## VPdPt6 (space group P4/mmm)
DFT (r2SCAN) results
calculated electronic band gap Eg with SOC included: 0.00 eV

## Ba2Pt4Ga3Si (space group P-4m2)
DFT (r2SCAN) results
calculated electronic band gap Eg with SOC included: 0.00 eV

## Ti2TaB4 (space group Immm)
DFT (r2SCAN) results
calculated electronic band gap Eg with SOC included: 0.00 eV

## BaPd4CuSb2 (space group R-3m)
DFT (r2SCAN) results
calculated electronic band gap Eg with SOC included: 0.00 eV

## Y4PtSeS2 (space group P2/m)
hybrid DFT (HSE06) results
calculated electronic band gap Eg with SOC included: 0.00 eV

## AgSnSi2Te6 (space group C2/c)
hybrid DFT (HSE06) results
calculated electronic band gap Eg with SOC included: 0.00 eV

## Gd3SiI3 (space group I4132)
r²SCAN+rVV10 results
calculated electronic band gap Eg with SOC included: 0.00 eV

## La2Pt4As3P (space group P-4m2)
DFT (r2SCAN) results
calculated electronic band gap Eg with SOC included: 0.00 eV

## Pd2AgAu (space group I4/mmm)
DFT (r2SCAN) results
calculated electronic band gap Eg with SOC included: 0.00 eV

## Zr4CoBi2 (space group I4/mcm)
DFT (r2SCAN) results
calculated electronic band gap Eg with SOC included: 0.00 eV

## Ce2Pt4BeSi3 (space group P-4m2)
DFT (r2SCAN) results
calculated electronic band gap Eg with SOC included: 0.00 eV

## YRh2Sn4 (space group Pnma)
DFT (r2SCAN) results
calculated electronic band gap Eg with SOC included: 0.00 eV